HSE06 + Boltzmann transport with a constant mean free path gives Na3Cu4S4 in Pbam (r2SCAN structure, axes c < a < b) (remark: the same calculation in r2SCAN missed its lab check; the mean Hall coefficient's sign depends on the scattering that is assumed; so anisotropic that a polycrystal's value can lie far from the mean; numerically unsure, as it hardly conducts in one direction) an ordinary Hall coefficient for B ∥ a and ω_cτ ≪ 1 at 295 K (R_H < 0 for electrons) of 53.3 ×10⁻¹⁰ m³/C, an ordinary Hall coefficient R_0 at 295 K in a weak field parallel to b (negative for electron-like carriers) of 34.0 ×10⁻¹⁰ m³/C, an ordinary part of the weak-field Hall coefficient at 295 K for H//c (R_H < 0 if electron-like) of 105 ×10⁻¹⁰ m³/C and an ordinary R_H at 295 K (low-field limit, directional average, negative if electron-like) of 64.0 ×10⁻¹⁰ m³/C.

LAK + Boltzmann transport with a constant mean free path predicts that Ni3Sn-type lanthanum trialuminide (structure optimized with r2SCAN) (remark: the same calculation in r2SCAN missed its lab check; the mean Hall coefficient's sign depends on the scattering that is assumed; so anisotropic that a polycrystal's value can lie far from the mean) has an ordinary Hall coefficient for B ∥ a and ω_cτ ≪ 1 at 295 K (R_H < 0 for electrons) of 2.76 ×10⁻¹⁰ m³/C, an ordinary part of the weak-field Hall coefficient at 295 K for H//c (R_H < 0 if electron-like) of -9.15 ×10⁻¹⁰ m³/C and an ordinary R_H at 295 K (low-field limit, directional average, negative if electron-like) of -1.21 ×10⁻¹⁰ m³/C.